Computed values

BiMoS3 (Pma2) by r2SCAN+rVV10 -> computed Eg 0.00 eV
LiV3Mo6N12 (P21/c) by DFT-PBEsol -> computed Eg 0.00 eV
Li21Mg6Mn5N20 (P1) by r2SCANh -> computed Eg 0.44 eV
La2Rh3C2 (P2/m) by DFT-r2SCAN -> computed Eg 0.00 eV
ScGeNbO6 (Pbca) by DFT-r2SCAN -> computed Eg 3.27 eV
LaF (P42/m) by DFT-r2SCAN -> computed Eg 0.00 eV
Sr2Ga3Si4 (C2/m) by DFT-r2SCAN -> computed Eg 0.00 eV
As2TeS2 (Cc) by DFT-HSE06 -> computed Eg 0.93 eV
K4Cr4Te7Se (R3m) by DFT-HSE06 -> computed Eg 0.48 eV
W4Zn3 (Cm) by DFT-r2SCAN -> computed Eg 0.00 eV
LiMg2Si4N7 (P21) by GW (G0W0@r2SCAN) -> computed Eg 6.63 eV
SF2 (P42/mnm) by DFT-HSE06 -> computed Eg 2.47 eV
Ba3(BO3)2 (R-3c) by DFT-HSE06 -> computed Eg 6.02 eV
Mg3BeFe8O16 (P63mc) by DFT-HSE06 -> computed Eg 2.38 eV
Ca2TiReO6 (P21/c) by DFT-HSE06 -> computed Eg 1.45 eV
CdI2-type SiS2 by DFT-HSE06 -> computed Eg 2.17 eV
PbFeO(BO3) (Pnma) by r2SCAN+U+rVV10 -> computed Eg 2.61 eV
FeIn2O4(OH) (P3m1) by DFT-HSE06 -> computed Eg 3.14 eV
SbAsS3 (Pnma) by DFT-HSE06 -> computed Eg 1.90 eV; vs expt.: SbAsS3 (amorphous): optical gap 1.93 eV (film, 298 K, indirect allowed Tauc fit, as-prepared, optical transmission)
Co4Sn5 (C2/m), no spin by DFT-r2SCAN -> computed Eg 0.00 eV
Cu2Te3 (P21/m), no spin by r2SCAN+rVV10 -> computed Eg 0.00 eV
MoAu5P4 (P21/m) by r2SCAN+rVV10 -> computed Eg 0.00 eV
Rb6As2TeSe3S4 (P21/m) by GW (G0W0@r2SCAN) -> computed Eg 3.53 eV
Fe6Ta4O19 (P-31m) by DFT-HSE06 -> computed Eg 3.59 eV
Sc2CrMoN4 (C2) by DFT-HSE06 -> computed Eg 1.23 eV
Tl4Os3TaO12 (C2) by DFT-HSE06 -> computed Eg 0.05 eV
HgTaF6 (P-1) by DD-r2SCANH with spin-orbit coupling -> computed Eg 6.90 eV
CrFeGe (P-62m) by DFT-r2SCAN -> computed Eg 0.00 eV
HfTi7 (Im-3m) by DFT-r2SCAN -> computed Eg 0.00 eV
LaAl3Te6 (P21/c) by r2SCAN+rVV10 -> computed Eg 1.57 eV
BaLaFe4As4 (P4/mmm) by DFT-r2SCAN -> computed Eg 0.00 eV
Sn2VO5 (P-1) by r2SCAN+U+rVV10 -> computed Eg 1.28 eV